compound	space group	system	functional	remark	result
Mn3Al5	P4/mmm	-	DFT (PBEsol)	-	density 4.822 g/cm³; mean distance to the nearest neighbour 2.503 Å; lattice constant a 3.001 Å; lattice constant c 11.46 Å; mean distance from the Mn site to its 8 nearest neighbours 2.515 Å
tetragonal HfNb2WO10	P4, no. 75	under 10 GPa pressure	DFT (LDA)	doubtful	hole mass (harmonic mean over directions) 0.578 m_e
NbSe2	P63/mmc	+3% uniaxial strain along [1-100]	GFN1-xTB (tight binding)	-	density of states within about 0.4 eV of the Fermi level 1.017 states/eV per atom; energy relative to the unstrained cell 3.125 meV/atom; uniaxial stress, positive in tension 1.874 GPa
cubic SiC2N4	Pn-3m, no. 224	+3.6% biaxial (111) strain at constant perpendicular cell length	r2SCAN+rVV10	-	median energy of the optical transitions 6.495 eV; energy relative to the unstrained cell 36.01 meV/atom; mean in-plane stress, positive in tension 7.601 GPa
orthorhombic ordered Ge0.4Si0.6	Imma, no. 74	-	MACE-MPA-0 (machine-learned potential)	-	volume 21.4 Å³/atom
tetragonal La4PTe3	I4/mmm, no. 139	-	hybrid DFT (HSE06)	-	computed band gap 0.00 eV
monoclinic CsVAs2Se7	C2, no. 5	-	DFT (PBEsol)	-	formation energy -0.35 eV/atom
Ni5LiP	P4/mmm	+1.5% uniaxial strain along [110]	r2SCAN+rVV10	-	net magnetic moment 0.17 μB/atom
orthorhombic TiBr2Cl	Ama2, no. 40	-	DFT (LDA)	-	density of states within about 0.2 eV of the Fermi level 0.759 states/eV per atom; spin polarisation near the Fermi level 34.70 %; largest spin moment on one atom 0.159 μB
triclinic C3H5N9	P-1, no. 2	(001) biaxial strain, ε = -3%	rVV10	-	computed smallest direct gap 3.179 eV
chalcopyrite cadmium tin diarsenide	I-42d, no. 122	uniaxial [100] strain of +1%	optPBE-vdW	-	volume 30.0 Å³/atom
monoclinic CdBH5	C2/c, no. 15	-1.5% biaxial (001) strain at constant perpendicular cell length	hybrid DFT (HSE06)	-	computed smallest direct gap 3.647 eV; hole mass (harmonic mean over directions) 0.974 m_e